Computed values

Fe on Ga's site next to Zn on Ga's site in β-Ga2O3 (C2/m) (charge +2, spin 3, on the Ga site with 4 O at a mean 1.84 Å and the Ga site with 6 O at a mean 2.00 Å, about C1 symmetry, nucleus: O with 2 Ga at 1.91 to 2.05 Å and 1 Zn at 2.00 Å, 4.7 Å from the atom with the most spin) was studied in r2SCAN on HSE06 geometries (remark: the ground state is unsure; in a test radical the isotropic part was over 25% off the all-electron value), where its isotropic ¹⁷O hyperfine coupling a equals -16.3 MHz and its axial ¹⁷O hyperfine coupling b (A∥ = a + 2b) equals -16.6 MHz.
Within RPBE, an isolated Pd adatom at the A-type step (square microfacet) of Al(111) (remark: the same calculation in r2SCAN+rVV10 missed its lab check on barriers; the adatom is metastable, as it's lower once it enters or rearranges the surface) is found to have a hopping barrier on the upper terrace of 0.080 eV, a hopping barrier along the step's foot of 0.549 eV, a barrier for descending the step by a hop, from its upper edge of 0.576 eV, a Ehrlich-Schwoebel barrier by a hop (descent saddle less terrace saddle) of 0.430 eV, a barrier for descending the step by exchange, from its upper edge of 0.030 eV and a Ehrlich-Schwoebel barrier by exchange (descent saddle less terrace saddle) of -0.116 eV.
Within PBEsol + non-self-consistent spin-orbit coupling on rescaled r2SCAN geometries, a freestanding (10-10) thin film (t = 1.2 nm) of Al3 Ir1 (P6_3/mmc) (10 atomic layers, Al-terminated on both sides, T = 300 K, transport along [1-210]) (remark: not checked against measurements; partly reconstructed from the ideal cut) is found to have a ballistic conductance per width of 4.89 G₀/nm, a ballistic conductance per cross-sectional area of 0.315 ×10¹⁵ S/m², a ratio to the bulk's ballistic conductance per area of 1.18 and a ratio to the bulk's conductivity (at the same constant relaxation time) of 0.926.
the reaction Rh(CO)* → Rh* + CO* on Si-terminated MnP-type RhSi(011) (axes b < a < c) precovered with 15.2 Si per nm² (1.58 nm² cell) was studied in optB88-vdW//rev-vdW-DF2 (remark: the same calculation in rev-vdW-DF2 missed its lab check on clean surfaces' barriers; the surface itself rearranges; the clean surface was searched harder than the layer), where its energy of the transition state less that on the clean surface, both relative to the gas equals -1.12 eV.
the gas-phase abstraction Pt(CH3)3Cp + NH2 → Pt(CH2)(CH3)2Cp + NH3 was studied in transition-state theory with Eckart tunneling on PBE0-D3(BJ)//ωB97X-D3(BJ) (remark: not checked against measurements), where its log10 of the rate constant in cm³ molecule⁻¹ s⁻¹ (100 °C, high-pressure limit) equals -14.4, its log10 of the rate constant in cm³ molecule⁻¹ s⁻¹ (200 °C, high-pressure limit) equals -14.2, its log10 of the rate constant in cm³ molecule⁻¹ s⁻¹ (300 °C, high-pressure limit) equals -14.1 and its log10 of the rate constant in cm³ molecule⁻¹ s⁻¹ (400 °C, high-pressure limit) equals -13.9.
An O atom (bonded to 2 In and 2 Ga at 1.89 to 2.48 Å) in a-InGaZnO (In:Ga:Zn = 2:1:2) (quenched sample no. 7, free of defects) was studied in r2SCAN with semicore states (remark: such values missed their lab check; a learned potential made the glass), where its quadrupole coupling C_Q of ¹⁷O equals 1.94 MHz.
bulk diffusion of Zr in Ir was studied in RPBE (remark: the same calculation in r2SCAN missed its lab check), where its activation energy including any defect formation equals 3.85 eV.
An O atom (bonded to 3 Ga at 1.85 to 1.89 Å) in amorphous oxide of In and Ga in the atomic ratio 1:5 (quenched sample no. 6, free of defects) was studied in r2SCAN with semicore states (remark: such values missed their lab check; a learned potential made the glass), where its quadrupole coupling C_Q of ¹⁷O equals 6.62 MHz.
R3m γ-InSe with 2% As_Se (As concentration 3.4×10²⁰ cm⁻³) (bulk vdW solid, neutral dopant array, 3-fold In-coordinated site in the lower half of the layer (z), undoped-host lattice parameters from r2SCAN+rVV10, site point group 3m, SOC off) was studied in r2SCAN on r2SCAN+rVV10 geometries (remark: the same calculation in HSE06 missed its lab check; another form is close in energy, and other methods may prefer it), where its calculated change in the band gap (undoped host with as many holes in jellium) equals 0.011 eV, its rise of the absorption edge (undoped host with as many holes in jellium) equals 0.479 eV, its optical effective mass (undoped host with as many holes in jellium) equals 0.490 m_e and its unscreened plasma energy (undoped host with as many holes in jellium) equals 0.978 eV.
Within ωB97M-V//ωB97X-D3(BJ), the gas-phase dissociation Te(NH2)(NEt2)⁺ → Te(NH2)⁺ + NEt2 (remark: not checked against measurements; a ground state's spin is unsure; the ion is at best metastable) is found to have a dissociation energy at 0 K of 2.86 eV.
Within DFT-HSE06, the point defect Sc_{Zn} in zincblende zinc(II) sulfide (net magnetization 0 μB (q = +1), 1 μB (q = 0)) (remark: such values missed their lab check) is found to have an emission width at 0 K (hole capture at charge 0) of 0.25 eV.
Within ωB97M-V/SMD//B3LYP-D4, the Si(SiH3)3-H + HO2⁻ reaction (aqueous Si-H oxidation, cluster model of Si) (1 M etchant, +4 explicit H2O, multi-step oxidation) (remark: this method missed its lab check; probably too high, as this functional overestimates saddles with a long O-O bond) is found to have an electronic energy of the second transition state relative to the separated reactants (H-O forms, Si-H breaks and O-O breaks) of 49.4 kJ/mol.
a regular As-As bond with added N near the interface of Al2O3 on As-terminated In0.5Ga0.5As(001) (1.2 Å into the In0.5Ga0.5As from interface 1, the upper As-terminated (001) face of In0.5Ga0.5As against Al2O3) was studied in DFT-HSE06 (remark: one site in one model; a metastable level; includes a wider rearrangement of the stack; this method missed its lab check), where its transition level above valence band of In0.5Ga0.5As (+1/0) equals 0.23 eV and its transition level above valence band of In0.5Ga0.5As (0/-1) equals 0.15 eV.
An N atom (bonded to 3 Co of the surface) of adsorbed atomic N on bare (0001)-oriented cobalt surface (adsorbed at a surface density of 1.19 × 10¹⁴ per cm²) was studied in PBEsol ΔSCF on r2SCAN+rVV10 geometries, where its core-level N 1s binding energy (from the Fermi level, calibrated to one measured line) equals 396.77 eV.
The point defect P_{Ga} in cubic gallium(III) arsenide (q = +2, point group T_d) was studied in DFT-r2SCAN, where its mean distance from P to 4 As neighbours (for the defect's P, 64-site cell, one k-point) equals 2.389 Å and its net spin moment equals 0 μB.
The reaction Zn-O + H2 → Zn-H + H-O of one molecule with one Zn-O bond in InGaZnO4 glass (attack on Zn in one ZnO5 unit, breaking a representative 2.06 Å bond to O with 2 Zn and 2 In neighbors at 84°, 115° and 138° to that bond) was studied in r2SCAN+rVV10 (remark: a learned potential made the glass; reducing the cations instead may be far more favourable), where its zero-point correction to the transition-state energy (relative to the free gas and the empty glass) equals 0.12 eV.
Within harmonic transition-state theory on rev-vdW-DF2, the reaction Al(CH3CH(CH2)CH3)3* → Al(CH3CH(CH2)CH3)2* + CH3CH(CH2)CH3* on Al/Ni-terminated NiAl(110) precovered with 1.2 iPr-dad per nm² (1.64 nm² cell, iPr-dad: 1,4-diisopropyl-1,4-diazabutadiene) (remark: this method missed its lab check on clean surfaces' barriers; any barrier to entering the layer is left out; may be too fast, as any rise to the separated fragments isn't counted) is found to have a log10 of the reaction probability per collision from the gas (300 °C, if the layer doesn't block it) of -2.9.
A surface Mo atom (bonded to O and 10 Mo, and to Cl of the adsorbate; 1.1 Å below the adsorbate-free surface's top heavy atom; one of 4 alike) beside reacted WCl5 (split into Cl4W (on Mo and O) and Cl (on Mo)) on Mo(110), with half a layer of O in threefold hollows (2×1) (coverage 0.89 per nm²) was studied in r2SCAN ΔSCF on r2SCAN+rVV10 geometries (remark: its lab check passed, but had no case like this; other products may be lower), where its core-level Mo 3d5/2 binding energy (from the Fermi level, calibrated to one measured line) equals 228.09 eV, its core-level Mo 3d5/2 binding-energy shift (relative to the substrate's own line) equals 0.20 eV, its initial-state part of the Mo 3d5/2 shift (relative to the substrate's own line) equals 0.35 eV and its final-state (screening) part of the Mo 3d5/2 shift (relative to the substrate's own line) equals -0.15 eV.
A Zn atom (bonded to 3 O and 1 H; to 4 O without the defect; 1.76 Å from the defect) at interstitial H (charge -1; as H on metal; nearest metals Zn at 1.7 Å, Zn at 1.8 Å, Zn at 2.7 Å, Zn at 3.0 Å and Zn at 3.3 Å) in amorphous oxide of Ga and Zn in the atomic ratio 1:2 was studied in DFT-r2SCAN (remark: such values missed their lab check; a learned potential made the glass; usually not the lowest form at this charge; includes a lasting rearrangement of the glass), where its quadrupole coupling C_Q of ⁶⁷Zn equals 13.5 MHz and its field-gradient asymmetry η equals 0.34.
Within transition-state theory on RPBE//r2SCAN+rVV10, the reaction O-WCl4* + N2H4 → O-WCl3(NHNH2)* + HCl (co-reactant's ligand exchange; following O-H* + WCl5 → O-WCl4* + HCl; the grafted W is bonded to one O and one OH of the surface) on α-cristobalite SiO2(101) with 4.9 single silanols per nm² (1.63 nm² cell) (remark: r2SCAN+rVV10 missed its lab check on barriers; the saddle may be that of another motion) is found to have a log10 of the rate constant of crossing the barrier in s⁻¹ (from the adsorbed state, 100 °C) of -3.1, a log10 of the rate constant of crossing the barrier in s⁻¹ (from the adsorbed state, 200 °C) of 0.3, a log10 of the rate constant of crossing the barrier in s⁻¹ (from the adsorbed state, 300 °C) of 2.5 and a log10 of the rate constant of crossing the barrier in s⁻¹ (from the adsorbed state, 400 °C) of 4.1.
the oxygen vacancy near the interface between Al2O3 and As-terminated GaAs(001) (a-Al2O3 region, 1.8 Å from interface 1 (top face of As-terminated GaAs(001) facing Al2O3), 3-fold coordinated to Al) was studied in TASK (remark: one site in one model; a metastable level in HSE06; the glass itself may hold the carrier; the same calculation in HSE06 missed its lab check), where its transition level above valence band of GaAs (0/-1) equals 1.43 eV and its transition level above valence band of GaAs (-1/-2) equals 1.44 eV.
The point defect Mg_{V} in vanadium aluminum carbide (V2AlC) (P6_3/mmc) was studied in RPBE on r2SCAN geometries (remark: not checked against measurements), where its solution energy (against bulk Mg and bulk V) equals 2.08 eV.
Within ωB97M-V//ωB97X-D3(BJ), the reactant complex of the gas-phase abstraction Cu(acac)2 + Cl → Cu(CH3C(O)CHC(CH2)O)(acac) + HCl (triplet; acac: acetylacetonate) (remark: not checked against measurements) is found to have an enthalpy at 298 K relative to the separated reactants of -89.4 kJ/mol.
Sb on Si's site near the interface of nitrided SiO2 on the polar faces of 4H-SiC (3.1 Å into the 4H-SiC from interface 1, the Si face, (0001), of 4H-SiC against nitrided SiO2) was studied in DFT-r2SCAN (remark: one site in one model; the same calculation in HSE06 missed its lab check), where its transition level above valence band of 4H-SiC (+1/0) equals 2.43 eV.
The B_{Si}-N_{O} associate in hafnon (hafnium orthosilicate) (charge -1, spin 1/2, about Cs symmetry, nucleus: O with 1 Si at 1.62 Å and 2 Hf at 2.11 to 2.25 Å, 2.88 Å from the atom with the most spin, mean of 2 alike) was studied in r2SCAN on HSE06 geometries, where its net spin on the atom (in its Voronoi cell) equals 0.018 electrons.
Pt on Si's site next to Sb on Si's site in diamond cubic Si (Fd-3m) (net spin 0 μB at charge +1 and 1 μB at charge 0) was studied in DFT-HSE06 (remark: such barriers missed their lab check, and real ones can be far lower), where its Marcus capture barrier (electron capture at charge +1) equals 0.34 eV and its Marcus capture barrier (hole capture at charge 0) equals 0.33 eV.
Within PBEsol on r2SCAN geometries, vacancy-mediated Y diffusion in Al3 Ni2 (P-3m1) (occupying the Al lattice site, associated with a missing Al atom) (remark: not checked against measurements; activation energies built on it missed their lab check) is found to have a migration barrier (within the (001) plane) of 2.50 eV, a upper bound on the migration barrier (in all three dimensions) of 2.85 eV and a top of the highest hop in which the guest moves (above the lowest guest-vacancy pair) of 2.50 eV.
Within ωB97X-D3(BJ), the gas-phase reaction Rh(Me-amd)(CO) + H2S → RhH(Me-amd)(SH)(CO) (Me-amd: N,N'-dimethylacetamidinate) is found to have a S-H distance (broken bond, in the product) of 2.93 Å, a S-H Mayer bond order (broken bond, in the product) of 0.03, a Rh-S distance (new bond in the product) of 2.28 Å, a Rh-S Mayer bond order (new bond in the product) of 1.01, a Rh-H distance (new bond in the product) of 1.49 Å and a Rh-H Mayer bond order (new bond in the product) of 0.94.
Within B2GP-PLYP-D3(BJ)//ωB97X-D3(BJ), the gas-phase dissociative ionization e⁻ + Ti(NMe2)4 → Ti(NMe2)3 + NMe2⁺ (rearranged) + 2 e⁻ (remark: not checked against measurements) is found to have a thermochemical threshold energy at 0 K of 9.37 eV.
cubic rocksalt (B1) ZnO with sodium and yttrium substituting 25% and 25% of the cations, respectively (stress-free, Zn24Na12Y12O48 SQS supercell, one configuration) was studied in DFT-r2SCAN (remark: not checked against measurements), where its lattice constant a equals 4.550 Å.
The reaction Mn* + Cl* + H2O(g) → Mn(OH)* + HCl(g) at a top Mn atom (originally bonded to 5 Cl) on MnCl2(10-14) surface (in-plane supercell area: 1.58 nm2) was studied in r2SCAN+rVV10 (remark: not checked against measurements), where its reaction energy of the ligand's uptake equals 0.34 eV.
[Mo(H2O)6]3+ + C2H4NO2- = [Mo(C2H4NO2)(H2O)4]2+ + 2 H2O (aqueous) (ligand, in any protonation state: glycinate) was studied in r2SCAN-D4/SMD//B3LYP-D4 with no outer waters (remark: the same calculation in ωB97M-V/SMD missed its lab check; the method's mean absolute error on like measurements is 10.1 log units), where its log10 of the binding constant at 25 °C equals 22.0.